Relaxed structures from a DFT study of Be on In's site next to a vacancy of P in InP (F-43m)

They can include metastable forms and reference structures, such as a clean host or a free molecule. Learned potentials proposed many of the starting structures, and made any amorphous part.

A periodic cell (BeIn127P127, charge +2), relaxed in HSE06:
255
Lattice="-11.8044 11.8044 11.8044 11.8044 -11.8044 11.8044 11.8044 11.8044 -11.8044" pbc="T T T"
In 11.816 8.898 -8.865
In 8.853 11.81 -8.851
P 10.326 10.325 -7.375
P 7.375 13.278 -7.374
P 13.228 7.389 -7.34
In 8.857 8.828 -5.906
In 5.909 11.788 -5.907
P 10.343 7.332 -4.466
P 13.272 4.419 -4.397
P 19.194 4.413 -4.408
P 4.432 7.371 -4.43
P 7.385 10.314 -4.434
P 13.265 10.34 -4.409
P 4.425 13.272 -4.426
P 10.325 13.278 -4.424
In 2.953 5.9 -2.952
In 8.856 5.894 -2.958
In 5.908 8.842 -2.957
In 11.799 8.82 -2.966
In 8.859 11.788 -2.957
In 5.952 14.74 -3.001
In 11.787 2.935 -2.932
In 14.756 5.903 -2.935
P 7.38 1.48 -1.477
P 13.281 1.472 -1.469
P 4.435 4.426 -1.483
P 10.325 4.428 -1.469
P 16.23 4.426 -1.47
P 1.475 7.374 -1.474
P 7.381 7.371 -1.481
P 13.279 7.377 -1.47
P 4.426 10.323 -1.475
P 10.33 10.31 -1.487
P 7.377 13.272 -1.474
P 4.46 16.27 -1.509
P 1.514 19.215 -1.509
In 3.282 14.419 -0.332
In 5.904 0.016 -0.001
In 11.806 -0.001 0.005
In 17.692 0.006 -0.006
In 2.956 2.958 -0.005
In 8.851 2.953 0.005
In 14.752 2.95 0.004
In 20.643 2.953 -0.008
In -0.001 5.899 0.004
In 5.903 5.9 -0.002
In 11.803 5.899 0.004
In 2.951 8.839 0
In 8.859 8.839 -0.005
In 5.936 11.758 0.001
In 11.806 11.79 -0.008
In -0.033 11.829 0.124
P 7.394 -1.459 1.463
P 13.28 -1.478 1.477
P 19.164 -1.464 1.49
P 1.473 -1.439 1.478
P 4.429 1.482 1.476
P 10.332 1.479 1.476
P 16.227 1.475 1.479
P 22.123 1.482 1.475
P 1.478 4.425 1.473
P 7.374 4.428 1.478
P 13.283 4.43 1.478
P 19.179 4.426 1.475
P 4.425 7.374 1.476
P 10.328 7.374 1.479
P 1.467 10.301 1.483
P 7.389 10.311 1.49
P 13.278 10.326 1.475
P 4.438 13.243 1.527
P 10.335 13.271 1.475
P -1.514 19.194 1.527
P -1.349 13.408 1.662
In 14.764 -0.014 2.95
In 17.709 2.948 2.947
In 0.003 2.954 2.948
In 11.807 2.955 2.949
In 14.76 5.908 2.945
In 11.801 8.856 2.947
In 5.947 14.768 2.939
In 5.951 -2.902 2.967
In 11.809 -2.949 2.955
In 2.963 0.025 2.967
In 8.864 0.011 2.957
In 5.904 2.956 2.955
In 2.947 5.899 2.952
In 8.838 5.911 2.95
In -0.017 8.836 2.967
In 5.869 8.869 2.957
In -2.931 11.826 2.957
In 2.826 11.829 2.984
In 8.859 11.805 2.954
In -2.928 17.582 2.983
Be -0.377 14.38 3.327
In 3.282 18.037 3.288
P 1.288 13.409 4.298
P -1.348 16.044 4.298
P 7.377 -4.429 4.435
P 4.424 -1.477 4.435
P 10.325 -1.478 4.429
P 16.243 -1.494 4.425
P 1.476 1.482 4.436
P 7.374 1.472 4.428
P 13.28 1.466 4.42
P -1.472 4.428 4.423
P 4.422 4.424 4.428
P 10.319 4.428 4.42
P 16.234 4.427 4.421
P -4.424 7.381 4.423
P 1.476 7.373 4.43
P 7.358 7.39 4.425
P 13.28 7.381 4.421
P -1.481 10.326 4.432
P 10.327 10.327 4.43
P 4.381 10.37 4.412
P -4.431 13.275 4.432
P 7.374 13.277 4.43
P -4.387 19.137 4.412
P 4.438 16.18 4.465
In 5.935 -5.903 5.949
In 11.806 -5.894 5.917
In 14.761 -2.966 5.897
In 2.95 -2.918 5.949
In 8.858 -2.945 5.918
In -0.003 0.006 5.902
In 5.908 0.005 5.918
In 11.801 0 5.897
In -2.94 2.946 5.891
In 8.853 2.949 5.896
In 14.767 2.935 5.877
In 2.959 2.953 5.916
In 0.002 5.899 5.904
In 5.887 5.909 5.897
In 11.788 5.915 5.877
In -2.954 8.852 5.905
In 2.942 8.862 5.899
In 8.837 8.86 5.897
In -5.905 11.802 5.905
In -0.007 11.827 5.88
In 5.877 11.809 5.898
In -2.93 14.749 5.881
In 2.826 14.723 5.879
In -0.033 17.582 5.879
In -5.895 17.699 5.899
P 13.277 4.424 7.341
P 4.381 13.295 7.338
P 13.278 -7.377 7.381
P 4.425 -4.428 7.385
P 10.33 -4.415 7.397
P 7.384 -1.469 7.393
P 13.266 -1.493 7.366
P 4.437 1.477 7.396
P 10.325 1.473 7.381
P -4.41 4.441 7.361
P 1.476 4.426 7.38
P 7.359 4.413 7.366
P -7.373 7.382 7.371
P -1.472 7.381 7.375
P 4.419 7.384 7.374
P 10.32 7.376 7.378
P -4.429 10.327 7.38
P 1.468 10.35 7.358
P 7.362 10.337 7.371
P -7.376 13.284 7.376
P -1.481 13.275 7.382
P 10.327 13.277 7.381
P -4.407 16.224 7.358
In 14.755 -0.046 8.82
In 11.816 2.963 8.808
In 8.806 5.902 8.819
In 14.745 5.892 8.79
In 0.001 8.866 8.842
In 5.89 8.86 8.847
In 11.788 8.903 8.804
In 2.943 11.808 8.846
In 8.837 11.81 8.847
In -5.891 14.758 8.842
In 5.869 14.75 8.839
In 11.801 -8.848 8.852
In 8.859 -5.896 8.868
In 5.907 -2.946 8.864
In 11.799 -2.936 8.886
In 2.956 0.006 8.868
In 8.857 0.004 8.878
In 0.005 2.948 8.851
In 5.916 2.946 8.886
In -2.936 5.905 8.852
In 2.948 5.905 8.852
In -5.9 8.856 8.851
In -8.851 11.82 8.852
In -2.954 11.802 8.856
P 13.28 -10.323 10.327
P 10.328 -7.381 10.333
P 7.381 -4.421 10.336
P 4.432 -1.472 10.336
P 13.228 1.438 10.317
P 1.472 1.475 10.332
P -1.47 4.427 10.326
P 4.421 4.426 10.329
P 10.29 4.375 10.317
P -4.42 7.382 10.325
P 1.474 7.387 10.321
P 7.37 7.377 10.329
P -7.374 10.335 10.325
P -1.472 10.332 10.327
P 4.419 10.333 10.323
P 10.32 10.328 10.331
P 7.359 13.282 10.318
P 10.343 -1.435 10.374
P 7.417 1.49 10.373
In 11.468 6.233 11.473
In 11.788 -11.779 11.793
In 5.903 -5.899 11.808
In 2.953 -2.949 11.808
In 8.856 -2.943 11.812
In 5.909 0.003 11.812
In -2.926 2.935 11.792
In 2.947 2.95 11.808
In -5.839 5.892 11.815
In 0.006 5.907 11.799
In 5.887 5.903 11.804
In -8.864 8.917 11.815
In -2.936 8.855 11.803
In 2.948 8.855 11.802
In 8.806 8.887 11.805
In 8.876 2.919 11.928
P -7.345 7.41 13.242
P 4.435 -4.418 13.281
P 10.325 -4.431 13.279
P 7.397 -1.455 13.287
P 4.421 1.472 13.279
P -4.39 4.424 13.283
P 1.473 4.43 13.277
P 7.349 4.419 13.288
P -1.47 7.38 13.28
P 4.422 7.377 13.28
In 8.851 -5.906 14.753
In 5.914 -2.939 14.754
In 2.947 -0.001 14.754
In 5.883 2.935 14.772
In 0.002 2.954 14.753
In -2.926 5.914 14.772
In 2.947 5.899 14.757
In 5.917 8.82 14.761
P 4.429 -1.473 16.227
P 1.476 1.48 16.228
P -1.469 4.427 16.241
P 4.421 4.428 16.235
P 1.472 7.374 16.232
In 5.904 -5.9 17.691
In 2.953 -2.949 17.691
In -0.005 0.012 17.696
In -2.945 2.949 17.707
In 2.947 2.954 17.709
P 1.489 -1.458 19.166

A periodic cell (BeIn127P127), relaxed in HSE06:
255
Lattice="-11.8044 11.8044 11.8044 11.8044 -11.8044 11.8044 11.8044 11.8044 -11.8044" pbc="T T T"
In 8.857 11.784 -8.858
P 10.34 10.3 -7.394
P 7.381 13.266 -7.381
In 17.707 5.899 -5.884
In 8.857 8.831 -5.913
In 14.752 8.854 -5.884
In 5.898 11.799 -5.899
In 11.797 11.794 -5.912
In 8.846 14.751 -5.901
P 10.343 7.334 -4.468
P 13.271 4.418 -4.394
P 4.439 7.38 -4.432
P 16.227 7.374 -4.416
P 7.382 10.318 -4.435
P 13.271 10.326 -4.422
P 10.321 13.27 -4.428
P 7.365 16.227 -4.424
In 2.955 5.908 -2.956
In 8.852 5.906 -2.955
In 11.791 8.827 -2.966
In 11.79 2.937 -2.929
In 14.752 5.9 -2.934
In 5.893 8.871 -2.944
In 8.834 11.804 -2.946
In 2.93 11.853 -2.908
In 5.873 14.761 -2.939
P 7.376 1.479 -1.474
P 13.285 1.468 -1.467
P 4.43 4.428 -1.483
P 10.321 4.432 -1.467
P 16.234 4.423 -1.469
P 1.477 7.383 -1.477
P 7.371 7.386 -1.479
P 13.275 7.381 -1.469
P 10.319 10.32 -1.487
P 4.409 10.351 -1.467
P 7.353 13.288 -1.468
P 4.388 16.246 -1.471
P 1.489 19.144 -1.471
P 1.46 13.344 -1.422
In 5.896 0.006 -0.003
In 11.807 -0.006 0.007
In 14.764 2.939 0.009
In 20.651 2.944 -0.008
In 2.95 2.953 -0.008
In 8.847 2.955 0.007
In 0.003 5.904 -0.002
In 5.897 5.909 0
In 11.792 5.912 0.009
In 2.94 8.866 0.006
In 8.81 8.89 0.004
In 11.797 11.799 -0.008
In 5.788 11.909 0.02
In 8.849 14.754 -0.004
In 5.916 17.683 -0.037
In 2.926 20.672 -0.037
In -0.007 11.883 0.086
In 2.639 15.113 0.074
In 0.357 17.395 0.075
P 4.239 13.453 1.426
P -1.303 18.995 1.426
P 7.384 -1.468 1.467
P 16.253 1.449 1.469
P 4.42 1.476 1.476
P 10.33 1.477 1.475
P 22.13 1.471 1.473
P 1.478 4.426 1.476
P 7.37 4.432 1.478
P 13.282 4.429 1.474
P 19.184 4.421 1.475
P -1.471 7.38 1.473
P 4.42 7.386 1.476
P 10.302 7.401 1.469
P 1.466 10.335 1.482
P 13.274 10.332 1.475
P 7.311 10.392 1.459
P 10.323 13.277 1.473
P 7.372 16.231 1.475
P 1.475 22.128 1.475
P -1.347 13.409 1.667
In -0.001 2.949 2.95
In 17.71 2.94 2.949
In -2.944 5.901 2.944
In 14.76 5.907 2.948
In 5.867 8.895 2.95
In 11.793 8.857 2.949
In 8.833 11.809 2.946
In 2.856 11.905 2.939
In 5.866 14.742 2.906
In -2.851 17.612 2.939
In -0.014 20.622 2.906
In 5.927 -2.926 2.961
In 2.946 0 2.952
In 8.857 0.005 2.955
In 14.771 -0.014 2.952
In 5.896 2.953 2.952
In 11.806 2.953 2.952
In 2.954 5.904 2.955
In 8.839 5.919 2.952
In -0.002 8.857 2.957
In -2.92 11.836 2.951
In 3.153 17.909 3.114
Be -0.358 14.398 3.315
P 1.281 13.407 4.309
P -1.349 16.037 4.309
P 7.373 -4.432 4.432
P 13.282 -4.42 4.437
P 4.42 -1.48 4.432
P 10.327 -1.481 4.425
P 16.255 -1.498 4.419
P 1.477 1.475 4.433
P 7.371 1.474 4.425
P 13.287 1.469 4.419
P -1.477 4.423 4.429
P 4.432 4.43 4.437
P 10.322 4.434 4.419
P 16.231 4.42 4.419
P 1.478 7.379 4.428
P 7.354 7.402 4.419
P 13.273 7.379 4.419
P -1.48 10.327 4.433
P 10.314 10.333 4.423
P 4.369 10.395 4.394
P -4.429 13.276 4.433
P 7.348 13.292 4.41
P 4.407 16.193 4.442
P -4.361 19.125 4.394
P 1.437 19.163 4.442
In 11.802 -5.892 5.912
In 8.854 -2.949 5.912
In 14.76 -2.939 5.915
In 5.904 0.001 5.912
In 11.808 -0.003 5.898
In 2.961 2.95 5.912
In 8.85 2.955 5.898
In 14.748 2.955 5.902
In 0.003 5.9 5.9
In 5.914 5.907 5.915
In 11.808 5.896 5.902
In 8.847 8.85 5.906
In -2.951 8.852 5.901
In 2.952 8.875 5.889
In -0.004 11.829 5.882
In 5.879 11.809 5.891
In 11.799 11.798 5.903
In 2.827 14.729 5.867
In 8.842 14.749 5.892
In -2.927 14.752 5.882
In -0.027 17.583 5.868
In -5.882 17.708 5.889
P 4.382 13.295 7.337
P 13.277 -7.376 7.379
P 10.333 -4.41 7.396
P 7.382 -1.471 7.389
P 13.286 -1.451 7.396
P 4.443 1.481 7.396
P 10.321 1.468 7.36
P 16.221 1.476 7.38
P 1.477 4.425 7.379
P 7.401 4.433 7.396
P 13.278 4.425 7.383
P -1.474 7.376 7.375
P 4.429 7.391 7.373
P 10.328 7.369 7.38
P -4.426 10.33 7.376
P 1.471 10.348 7.362
P 7.366 10.334 7.369
P 13.275 10.317 7.381
P -1.482 13.275 7.389
P 10.318 13.273 7.376
P -4.409 16.227 7.362
P 7.374 16.223 7.382
In -0.003 2.945 8.848
In 11.785 2.932 8.848
In -2.951 5.898 8.844
In 2.957 5.906 8.848
In 14.782 5.929 8.82
In -5.902 8.854 8.841
In 0.002 8.862 8.842
In 2.954 11.804 8.849
In 5.875 14.743 8.838
In -5.895 14.758 8.842
In 8.853 -5.897 8.857
In 5.906 -2.947 8.861
In 11.805 -2.916 8.88
In 2.956 0.001 8.857
In 8.861 0.009 8.869
In 5.936 2.952 8.88
In 8.902 5.882 8.897
In 5.919 8.844 8.86
In 11.81 8.824 8.866
In -2.955 11.801 8.858
In 8.852 11.786 8.859
P 10.327 -7.38 10.328
P 7.385 -4.418 10.336
P 4.434 -1.468 10.336
P 1.473 1.474 10.328
P -1.478 4.423 10.325
P 4.431 4.429 10.327
P -4.423 7.382 10.319
P 1.477 7.382 10.322
P 7.399 7.361 10.338
P -7.375 10.333 10.319
P -1.473 10.327 10.33
P 4.434 10.323 10.325
P 10.337 10.304 10.336
P 7.368 13.271 10.318
P 10.349 -1.424 10.373
P 7.429 1.496 10.373
P 10.392 4.412 10.383
In 5.909 -5.9 11.808
In 2.953 -2.944 11.808
In 8.866 -2.933 11.807
In 5.919 0.014 11.807
In 2.952 2.955 11.802
In 0.001 5.901 11.797
In 5.914 5.892 11.81
In 8.957 8.74 11.824
In -2.946 8.848 11.801
In 2.958 8.849 11.804
In 5.938 11.762 11.808
In 11.802 11.801 11.801
In 8.932 2.945 11.89
P -7.347 7.409 13.231
P 4.435 -4.418 13.28
P 7.4 -1.452 13.286
P 4.428 1.481 13.277
P 1.474 4.43 13.28
P 7.384 4.418 13.287
P -1.476 7.372 13.28
P 4.434 7.372 13.28
P 1.48 10.321 13.283
P 7.44 10.263 13.264
In 2.949 0.007 14.749
In 5.916 -2.936 14.752
In 5.906 2.95 14.761
In -0.003 2.951 14.754
In -2.952 5.898 14.756
In 2.952 5.906 14.759
In 0.002 8.848 14.757
In 5.944 8.819 14.754
P 7.385 -4.426 16.221
P 4.426 -1.468 16.221
P 1.471 1.475 16.233
P -1.477 4.429 16.237
P 4.428 4.43 16.233
In 5.91 -5.906 17.689
In 2.947 -2.943 17.689
In 5.9 0 17.706
In 2.949 2.955 17.704
P 4.441 -4.412 19.146
P 4.424 1.478 19.18
In 2.946 0.001 20.649
In -0.007 2.949 20.652
P 1.471 1.474 22.129

A periodic cell (BeIn127P127, charge +2), relaxed in DD-r2SCAN (10.3% exact exchange):
255
Lattice="-11.784 11.784 11.784 11.784 -11.784 11.784 11.784 11.784 -11.784" pbc="T T T"
In 11.794 8.884 -8.849
In 8.837 11.79 -8.834
P 10.307 10.308 -7.361
P 7.361 13.256 -7.361
P 13.204 7.374 -7.329
In 8.841 8.814 -5.895
In 5.897 11.769 -5.896
P 10.324 7.321 -4.458
P 13.249 4.411 -4.39
P 19.159 4.404 -4.402
P 4.424 7.359 -4.422
P 16.201 7.363 -4.413
P 7.37 10.297 -4.425
P 13.242 10.322 -4.402
P 4.415 13.249 -4.417
P 10.306 13.256 -4.415
In 8.84 5.885 -2.953
In 5.896 8.828 -2.951
In 11.777 8.805 -2.96
In 8.842 11.769 -2.951
In 5.938 14.715 -2.993
In 11.767 2.93 -2.927
In 2.948 5.889 -2.947
In 14.729 5.892 -2.931
P 7.367 1.477 -1.475
P 13.257 1.469 -1.467
P 4.427 4.417 -1.481
P 10.306 4.42 -1.467
P 16.201 4.418 -1.468
P 1.472 7.36 -1.472
P 7.367 7.359 -1.478
P 13.256 7.364 -1.468
P 4.417 10.305 -1.471
P 10.312 10.293 -1.484
P 7.363 13.249 -1.47
P 4.448 16.242 -1.503
P 1.511 19.179 -1.503
In 3.268 14.401 -0.322
In 5.893 0.015 -0.002
In 11.785 -0.002 0.004
In 17.662 0.005 -0.005
In 8.835 2.948 0.004
In 14.726 2.945 0.004
In 20.607 2.948 -0.008
In 2.95 2.952 -0.005
In -0.002 5.888 0.004
In 5.893 5.889 -0.002
In 11.782 5.889 0.004
In 2.945 8.823 0
In 8.842 8.824 -0.005
In 5.923 11.739 0.002
In 11.785 11.769 -0.008
In -0.034 11.806 0.123
P 7.38 -1.458 1.46
P 13.257 -1.476 1.475
P 19.131 -1.462 1.488
P 1.469 -1.436 1.476
P 4.421 1.479 1.473
P 10.313 1.476 1.473
P 16.199 1.472 1.476
P 22.084 1.48 1.473
P 1.475 4.417 1.47
P 7.361 4.419 1.475
P 13.259 4.422 1.475
P 19.145 4.418 1.473
P 4.417 7.36 1.474
P 10.309 7.362 1.476
P 1.465 10.282 1.481
P 7.375 10.294 1.488
P 13.255 10.308 1.473
P 4.428 13.221 1.526
P 10.317 13.247 1.473
P -1.509 19.158 1.526
P -1.345 13.386 1.656
In 11.788 -2.944 2.95
In 14.738 -0.015 2.944
In 0.002 2.949 2.943
In 11.786 2.949 2.943
In 17.677 2.943 2.941
In 5.893 2.951 2.95
In 2.942 5.888 2.947
In 8.823 5.9 2.944
In 14.734 5.897 2.94
In 11.78 8.84 2.941
In 8.844 11.784 2.95
In 5.937 14.741 2.935
In 5.938 -2.899 2.961
In 2.957 0.025 2.962
In 8.847 0.01 2.951
In -0.017 8.819 2.963
In 5.859 8.852 2.952
In -2.925 11.806 2.951
In 2.823 11.806 2.98
In -2.924 17.553 2.98
Be -0.371 14.359 3.317
In 3.268 17.998 3.275
P 1.29 13.386 4.291
P -1.345 16.02 4.29
P 7.363 -4.422 4.427
P 13.253 -4.422 4.42
P 4.415 -1.475 4.427
P 10.306 -1.476 4.42
P 16.214 -1.491 4.418
P 1.473 1.48 4.429
P 7.361 1.469 4.42
P 13.257 1.463 4.412
P -1.471 4.419 4.416
P 4.415 4.416 4.42
P 10.3 4.419 4.412
P 16.205 4.419 4.413
P -4.417 7.367 4.416
P 1.473 7.359 4.423
P 7.346 7.376 4.418
P 13.256 7.367 4.413
P -1.478 10.308 4.424
P 4.374 10.35 4.406
P 10.309 10.308 4.423
P -4.422 13.252 4.424
P 7.361 13.253 4.423
P -4.381 19.105 4.406
P 4.428 16.15 4.455
In 5.923 -5.894 5.937
In 11.785 -5.884 5.907
In 14.735 -2.96 5.887
In 2.944 -2.914 5.937
In 8.842 -2.941 5.907
In -0.004 0.006 5.893
In 5.897 0.004 5.907
In 11.78 0 5.886
In -2.937 2.941 5.882
In 2.954 2.948 5.907
In 8.837 2.943 5.886
In 14.741 2.93 5.867
In 0.001 5.888 5.894
In 5.878 5.897 5.887
In 11.767 5.903 5.867
In -2.949 8.836 5.895
In 2.938 8.845 5.89
In 8.822 8.843 5.888
In -5.895 11.782 5.895
In -0.005 11.806 5.87
In 5.868 11.787 5.889
In -2.925 14.726 5.87
In 2.823 14.696 5.87
In -0.034 17.554 5.87
In -5.886 17.669 5.889
P 13.253 4.416 7.328
P 1.466 10.331 7.345
P 4.374 13.27 7.326
P -4.4 16.197 7.345
P 13.255 -7.365 7.368
P 10.312 -4.408 7.383
P 7.37 -1.467 7.379
P 13.242 -1.49 7.354
P 4.43 1.474 7.383
P 10.307 1.469 7.368
P -4.405 4.432 7.35
P 1.473 4.417 7.368
P 7.347 4.404 7.354
P -1.47 7.367 7.363
P 4.412 7.37 7.362
P 10.303 7.362 7.367
P -4.422 10.309 7.367
P 7.35 10.317 7.359
P -7.364 13.261 7.363
P -1.478 13.252 7.368
P 10.309 13.253 7.369
In 11.78 -8.833 8.836
In 5.896 -2.941 8.848
In 14.728 -0.045 8.807
In 0.004 2.943 8.836
In 11.794 2.957 8.792
In -2.931 5.894 8.837
In 2.942 5.894 8.837
In 8.792 5.89 8.807
In 14.719 5.881 8.775
In -5.891 8.84 8.836
In 5.881 8.843 8.833
In 0.001 8.85 8.826
In 11.768 8.885 8.791
In -8.837 11.799 8.837
In -2.949 11.782 8.84
In 2.938 11.787 8.831
In 8.822 11.788 8.833
In -5.881 14.732 8.826
In 5.859 14.724 8.824
In 8.842 -5.887 8.852
In 11.777 -2.932 8.871
In 2.951 0.005 8.852
In 8.841 0.003 8.862
In 5.906 2.94 8.871
P 13.256 -10.305 10.309
P 10.309 -7.368 10.315
P 7.367 -4.414 10.318
P 4.424 -1.47 10.318
P 13.204 1.437 10.302
P 1.469 1.472 10.315
P -1.468 4.419 10.309
P 4.414 4.418 10.312
P 10.275 4.366 10.302
P -4.414 7.369 10.307
P 1.471 7.373 10.303
P 7.359 7.363 10.313
P -7.362 10.317 10.307
P -1.47 10.313 10.309
P 4.412 10.314 10.306
P 10.303 10.309 10.314
P 7.346 13.258 10.3
P 10.324 -1.434 10.355
P 7.404 1.486 10.355
In 11.455 6.214 11.462
In 11.767 -11.759 11.773
In 5.893 -5.89 11.787
In 2.948 -2.945 11.787
In 8.84 -2.939 11.791
In 5.898 0.003 11.791
In -2.921 2.93 11.773
In 2.942 2.945 11.788
In -5.83 5.881 11.795
In 0.005 5.897 11.779
In 5.876 5.892 11.784
In -2.931 8.839 11.782
In 2.942 8.839 11.782
In -8.849 8.901 11.795
In 8.792 8.869 11.786
In 8.86 2.912 11.907
P -7.336 7.395 13.218
P 4.427 -4.411 13.259
P 10.306 -4.425 13.256
P 7.384 -1.453 13.264
P 4.413 1.469 13.256
P -4.383 4.416 13.26
P 1.47 4.422 13.254
P 7.336 4.411 13.265
P -1.468 7.367 13.257
P 4.414 7.364 13.258
In 8.835 -5.896 14.728
In 5.904 -2.934 14.729
In 2.941 -0.002 14.728
In 0.002 2.949 14.727
In 5.873 2.93 14.746
In -2.921 5.903 14.746
In 2.942 5.889 14.731
In 5.906 8.805 14.736
P 4.42 -1.471 16.2
P 1.473 1.476 16.2
P -1.467 4.419 16.213
P 4.413 4.42 16.207
In 5.893 -5.89 17.661
In 2.947 -2.945 17.661
In -0.005 0.01 17.666
In -2.94 2.943 17.676
In 2.941 2.948 17.678
P 4.422 -4.415 19.143
P 1.486 -1.458 19.134
